At the r2SCAN+D3(BJ) level, the $\mathrm{B_{Ge}}$ defect (site 2 of 2) in α-germanium nitride (on 1 of 12 sublattice sites) shows a total magnetic moment per cell of 1 μ_B and a largest local magnetic moment (spin contribution) of 0.278 μ_B. At the DFT (PBEsol) level, the $\mathrm{V_{Ga}}^{×}$ defect (site 5 of 8) in a sheet of Ga$_4$Te$_2$SeS (32-site supercell) shows a total magnetic moment per cell of 1 μ_B and a largest local magnetic moment (spin contribution) of 0.203 μ_B.